Computed values

(100) surface of β-ZrF4 with one ZrF4 unit added, reaction ZrI2* + F* + SiI4(g) → ZrI3* + SiFI3(g) at the added Zr atom (originally bonded to 6 F), surface area of 1.54 nm² per cell by RPBE//r²SCAN+rVV10 (remark: not checked against measurements) -> ligand-uptake reaction energy 0.07 eV
MgF2(110), reaction Mg(C2H5)* + F* + C2H6(g) → Mg(C2H5)2* + HF(g) at a top Mg atom (originally bonded to 5 F), surface area of 1.58 nm² per cell by rev-vdW-DF2//r²SCAN+rVV10 (remark: not checked against measurements) -> ligand-uptake reaction energy 3.80 eV
six-coordinated surface site of GaF3(01-12), reaction Ga* + F* + CH3OH(g) → Ga(OCH3)* + HF(g) at a top Ga atom (originally bonded to 6 F), surface area of 2.01 nm² per cell by r²SCAN+rVV10 (remark: not checked against measurements; a state may be metastable) -> ligand-uptake reaction energy -0.22 eV
fluorinated m-HfO2(-111) with 18.3 F/nm², reaction Hf(OiPr)3* + F* + iPrOH(g) → Hf(OiPr)4* + HF(g) at a top Hf atom (originally bonded to 6 F; already out on the surface, 6.3 Å from its lattice site), on a reconstructed surface, cell area 1.31 nm² by rev-vdW-DF2//r²SCAN+rVV10 (remark: not checked against measurements; includes a rearrangement of the surface; the surface has many rebuilt forms, and lower ones may exist; the surface is metastable, as it has a lower form) -> ligand-uptake reaction energy 0.08 eV
amorphous-phase ZrF4, reaction ZrBr3* + F* + SiBr4(g) → ZrBr4* + SiFBr3(g) at a top Zr atom (originally bonded to 6 F), surface area of 1.39 nm² per cell by HSE06-D3(BJ)//r²SCAN+rVV10 (remark: not checked against measurements; a state may be metastable; one site of one small amorphous model) -> ligand-uptake reaction energy 0.35 eV
AgCl(100), reaction Ag* + pyridine(g) → Ag(py)* (py = pyridine) at a top Ag atom (originally bonded to 4 Cl), surface area of 1.81 nm² per cell by rev-vdW-DF2//r²SCAN+rVV10 (remark: not checked against measurements; the whole slab distorted, so it may not be the real surface) -> ligand-uptake reaction energy -0.78 eV
CaF2(111), reaction Ca(NMe2)* + F* + Ga(NMe2)3(g) → Ca(NMe2)2* + GaF(NMe2)2(g) at a top Ca atom (originally bonded to 7 F), surface area of 1.52 nm² per cell by r²SCAN+rVV10 (remark: not checked against measurements; a state may be metastable) -> ligand-uptake reaction energy 1.44 eV
fluorinated bixbyite In2O3(111), with 3.4 F per nm², reaction In* + NMe3(g) → In(NMe3)* at a top In atom (originally bonded to 3 O and 3 F), 1.78 nm² cell by r²SCAN+rVV10 (remark: not checked against measurements; a state may be metastable) -> ligand-uptake reaction energy -0.86 eV
rutile SnO2(110) fluorinated to a coverage of 9.3 F atoms/nm², reaction Sn* + F* + HI(g) → SnI* + HF(g) at a top Sn atom (originally bonded to 5 O and 1 F), surface area of 1.29 nm² per cell by r²SCAN+rVV10 (remark: not checked against measurements; sensitive to the slab's thickness) -> ligand-uptake reaction energy -0.44 eV
fluorinated anatase TiO2(101), with 10.3 F per nm², reaction TiI* + F* + SiI4(g) → TiI2* + SiFI3(g) at a top Ti atom (originally bonded to 4 O and 2 F), 1.16 nm² cell by RPBE//r²SCAN+rVV10 (remark: not checked against measurements; a state may be metastable) -> ligand-uptake reaction energy 0.55 eV
6-coordinate surface site on α-AlF3(01-12), reaction Al(acac)* + F* + Hacac(g) → Al(acac)2* + HF(g) at a top Al atom (originally bonded to 6 F), surface area of 1.92 nm² per cell by ωB97M-V//r²SCAN+rVV10 (remark: not checked against measurements; a state may be metastable) -> ligand-uptake reaction energy -0.26 eV
β-PbF2(111) surface, reaction Pb(PMe3)* + PMe3(g) → Pb(PMe3)2* at a top Pb atom (originally bonded to 7 F), surface area of 1.35 nm² per cell by ωB97M-V//r²SCAN+rVV10 (remark: not checked against measurements; a state may be metastable; crowded by its periodic images) -> ligand-uptake reaction energy 0.86 eV
InF3(01-12), reaction In(OiPr)* + F* + iPrOH(g) → In(OiPr)2* + HF(g) at a top In atom (originally bonded to 6 F), surface area of 1.17 nm² per cell by rev-vdW-DF2//r²SCAN+rVV10 (remark: not checked against measurements; a state may be metastable) -> ligand-uptake reaction energy 0.28 eV
Y2O3(111) (bixbyite, Ia-3, fluorinated surface, 3.1 F/nm²), reaction Y(OCH3)* + F* + CH3OH(g) → Y(OCH3)2* + HF(g) at a top Y atom (originally bonded to 3 O and 3 F), surface area of 1.94 nm² per cell by ωB97M-V//r²SCAN+rVV10 (remark: not checked against measurements) -> ligand-uptake reaction energy 0.52 eV
MnCl2(10-14), reaction Mn* + Cl* + iPrOH(g) → Mn(OiPr)* + HCl(g) at a top Mn atom (originally bonded to 5 Cl), 1.58 nm² cell by ωB97M-V//r²SCAN+rVV10 (remark: not checked against measurements) -> ligand-uptake reaction energy 0.44 eV
SnF4(001), reaction Sn* + F* + Hacnac(g) → Sn(acnac)* + HF(g) (acnac = 4-iminopent-2-en-2-olate) at a top Sn atom (originally bonded to 6 F), surface area of 1.65 nm² per cell by ωB97M-V//r²SCAN+rVV10 (remark: not checked against measurements) -> ligand-uptake reaction energy -0.87 eV